Task: estimate the PET-OMat-S (machine-learned potential) result for HfTiMnAu (space group P4mm).
Answer: E_form -0.40 eV per atom